Calculated properties

r²SCAN-D4//ωB97X-D3(BJ) run on gas-phase dissociative electron attachment e⁻ + Hf(vinyl)Cl3 → HfCl3⁻ + C2H3 (remark: not checked against measurements) finished: thermodynamic energy threshold E_thr at 0 K = 2.43 eV
PBE0-D3(BJ)//ωB97X-D3(BJ) run on gas-phase dissociative ionization e⁻ + GeMe3(iPr) → GeMe2(iPr)⁺ + CH3 + 2 e⁻ (remark: not checked against measurements) finished: thermodynamic energy threshold E_thr at 0 K = 9.49 eV
B2GP-PLYP-D3(BJ)//ωB97X-D3(BJ) run on the gas-phase dissociative ionization e⁻ + InMe(NCO) → InMe + NCO⁺ + 2 e⁻ (remark: not checked against measurements) finished: thermodynamic energy threshold E_thr at 0 K = 14.41 eV
r²SCAN-D4//ωB97X-D3(BJ) run on production of OH⁻ plus SeO2 by dissociative attachment of a free electron to vapor-phase SeO2(OH) (remark: not checked against measurements) finished: thermodynamic energy threshold E_thr at 0 K = -0.40 eV
ωB97M-V//ωB97X-D3(BJ) run on electron-impact ion-pair formation from gas-phase Fe(PF3)2 yielding Fe(PF3)⁺ and PF3⁻ (remark: not checked against measurements) finished: thermodynamic energy threshold E_thr at 0 K = 7.71 eV
PBE0-D3(BJ)//ωB97X-D3(BJ) run on electron-induced loss of a singly charged fluorine cation from gas-phase SiF2(NCO) leaving neutral SiF(NCO) and 2 free electrons (remark: not checked against measurements) finished: thermodynamic energy threshold E_thr at 0 K = 22.09 eV
B2GP-PLYP-D3(BJ)//ωB97X-D3(BJ) run on the gas-phase dissociative electron attachment e⁻ + SnH3F → SnH3 + F⁻ (remark: not checked against measurements) finished: thermodynamic energy threshold E_thr at 0 K = 1.64 eV
r²SCAN-D4//ωB97X-D3(BJ) run on production of CF3CH2⁻ plus CHF2CF2O by dissociative attachment of a free electron to vapor-phase CF3CH2OCF2CHF2, parent molecule: 1,1,2,2-tetrafluoroethyl 2,2,2-trifluoroethyl ether (remark: not checked against measurements) finished: thermodynamic energy threshold E_thr at 0 K = 2.19 eV
PBE0-D3(BJ)//ωB97X-D3(BJ) run on gas-phase dissociative electron attachment e⁻ + AlMe(SMe) → AlMe + SMe⁻ (remark: not checked against measurements) finished: thermodynamic energy threshold E_thr at 0 K = 0.75 eV
CCSD(T)//ωB97X-D3(BJ) run on gas-phase dissociative ionization e⁻ + SnMe2F2 → SnMeF2⁺ + CH3 + 2 e⁻ (remark: not checked against measurements) finished: thermodynamic energy threshold E_thr at 0 K = 11.34 eV
B2GP-PLYP-D3(BJ)//ωB97X-D3(BJ) run on dissociative (e,2e) ionization of gas-phase Ga(AsH3) to Ga⁺ and neutral AsH3 (remark: not checked against measurements) finished: thermodynamic energy threshold E_thr at 0 K = 6.16 eV
r²SCAN-D4//ωB97X-D3(BJ) run on gas-phase dissociative electron attachment e⁻ + Al(MeCp)Me2 → AlMe2 + MeCp⁻ (remark: not checked against measurements) finished: thermodynamic energy threshold E_thr at 0 K = 1.65 eV
r²SCAN-D4//ωB97X-D3(BJ) run on the gas-phase ion-pair formation e⁻ + GeHFCl2 → GeHFCl⁺ + Cl⁻ + e⁻ (remark: not checked against measurements) finished: thermodynamic energy threshold E_thr at 0 K = 9.03 eV
r²SCAN-D4//ωB97X-D3(BJ) run on gas-phase dissociative ionization e⁻ + TiCl(OMe)3 → TiCl(OMe)2 + OCH3⁺ (rearranged) + 2 e⁻ (remark: not checked against measurements) finished: thermodynamic energy threshold E_thr at 0 K = 11.53 eV
PBE0-D3(BJ)//ωB97X-D3(BJ) run on electron ionization of gaseous SbO(OH)2 with neutral loss of SbO(OH) to leave OH⁺ and 2 free electrons (remark: not checked against measurements) finished: thermodynamic energy threshold E_thr at 0 K = 14.88 eV
CCSD(T)//ωB97X-D3(BJ) run on gas-phase dissociative ionization e⁻ + tBu → CMe2 + CH3⁺ + 2 e⁻, parent molecule: tert-butyl radical (remark: not checked against measurements; a ground state's spin is unsure) finished: thermodynamic energy threshold E_thr at 0 K = 13.80 eV